First-principles data

Compound	Symmetry	Case	Theory	Remark	Bulk modulus B_0 [GPa]	lab value
zinc-blende InSb	F-43m	-	DFT-r2SCAN	-	43	bulk modulus = 46.5 GPa (zincblende, ultrasonic)
Ag2GaAlO4	P-3m1	-	SevenNet-l3i5 (machine-learned potential)	-	145	-
Co2PtNiSi4	Pm	-	PET-OMat-S (machine-learned potential)	-	179	-
Cu3Au-type La3In	-	-	DFT-r2SCAN	-	39	-
MgTe	F-43m	-	r2SCAN+D4	-	39	-
rocksalt ZrN	Fm-3m	-	DFT (LDA)	-	286	bulk modulus = 248 GPa
intermetallic Y3Hf3CoHg2	Amm2	-	PET-OMat-S (machine-learned potential)	-	67	-
intermetallic Zr2RhGa	Pmmm	-	PET-OMat-S (machine-learned potential)	doubtful: it relaxed to a cell whose proportions differ from the given one's by over 8%	125	-
tungsten molybdenum oxide (WMoO5)	C2/m	C2/m-type order, 86% pairs of dissimilar atoms	PET-OMat-S (machine-learned potential)	-	171	-
trigonal Te	P3121	-	PBE+D4	-	38	bulk modulus = 23 GPa (298 K, isothermal)
hafnium titanium silicide (HfTi3Si8)	C222	-	PET-MAD-S 1.6 (machine-learned potential)	-	129	-
C4 Si1 Ta3	P-43m	-	PET-OMAD-S (machine-learned potential)	-	220	-
calcium zirconium hafnium oxide (Ca2ZrHfO6)	P4/mmm	-	DFT-PBE	-	162	-
B2 FeTi	-	-	DFT-PBEsol	-	210	-
CdHgSTe	R3m	-	PET-OMat-S (machine-learned potential)	-	38	-
Br1 I3 S4 Sb4	Pm	-	PET-OMat-S+D3(BJ) (machine-learned potential)	-	22	-
Li8GeO6	P63cm	-	rigid-ion Morse (force field)	-	106	-
B1 ScAs	-	-	DFT-PBE	-	86	-
Fe9Pt2Ge	Cmmm	-	PET-OMat-S (machine-learned potential)	-	141	-
hafnium niobium oxide (Hf3NbO8)	P4/mmm	-	DFT-PBE	-	249	-
cadmium zinc telluride (Cd2ZnTe3)	I-4m2	-	vdW-DF2	-	30	-
LiBaGaF6	P312	-	PET-MAD-S 1.6 (machine-learned potential)	-	54	-
zirconium niobium molybdenum nitride (ZrNb2MoN4)	P2/m	-	PET-OMat-S (machine-learned potential)	-	279	-
WTeO6	P4/mmm	-	PET-OMat-S (machine-learned potential)	-	182	-